Calculated properties

WOF4* on Si-terminated tetragonal WSi2(112) with I* preadsorbed at 5.6 nm⁻², slab cell with a surface area of 1.24 nm² by rev-vdW-DF2 (remark: this method missed its lab check on clean surfaces; the surface itself rearranges; the layer has a lower arrangement that the search missed; may include a further rebuilding of the surface) → adsorption energy, with more negative values meaning stronger binding -0.41 eV
wurtzite AlN [P63mc], Li on Al's site next to S on N's site, charge 0, spin 1/2, about Cs symmetry, nucleus: N with 4 Al at 1.89 to 1.90 Å, 2.88 Å from the atom with the most spin by HSE → a_iso(¹⁴N) 2.54 MHz, ¹⁴N anisotropic hyperfine constant b (A∥ = a + 2b) 2.09 MHz, ¹⁴N nuclear quadrupole coupling constant 0.10 MHz, nuclear quadrupole coupling asymmetry η 0.49, atomic spin population (Voronoi partitioning) 0.035 electrons, s-projected spin magnetization within the atom's PAW sphere 0.001 electrons
the gas-phase abstraction Sc(Me-amd)3 + CH3 → Sc(CH3NC(CH3)NCH2)(Me-amd)2 + CH4, Me-amd: N,N'-dimethylacetamidinate by transition-state theory with Eckart tunneling on PW6B95-D3(BJ)//ωB97X-D3(BJ) (remark: not checked against measurements) → decadic logarithm of the reaction rate constant in cm³ per molecule per second at 100 °C in the high-pressure limit -15.0, decadic logarithm of the reaction rate constant in cm³ per molecule per second at 200 °C in the high-pressure limit -14.6, decadic logarithm of the reaction rate constant in cm³ per molecule per second at 300 °C in the high-pressure limit -14.3, decadic logarithm of the reaction rate constant in cm³ per molecule per second at 400 °C in the high-pressure limit -14.1
antipolar orthorhombic (Pbca) ZrO2 with Ba on 3.12% of the cation sites and W on 3.12% of the cation sites, stress-free, one quasi-random Zr30BaWO64 cell by r²SCAN (remark: not checked against measurements) → ΔE vs. Pca2_1 -12.0 meV per formula unit